Crystal; Space group; Functional; K0 [GPa]
orthorhombic La2NiZn; Amm2, #38; DFT (PBEsol); 44